Fe3CoPtNi3 in Fmmm | HSEsol | density of electronic states g(E) within roughly 0.4 eV on either side of the Fermi level: 0.257 states/eV per atom | spin polarization ratio near the Fermi energy: -30.11 % | largest on-site spin moment: 3.368 μB
Ni$_4$La$_2$P$_3$ in I$\bar{4}$m2, neutral P-site vacancy (VP) (6-fold site), 36 atoms/cell | DFT (r2SCAN) | density of electronic states g(E) within roughly 0.4 eV on either side of the Fermi level: 0.465 states/eV per atom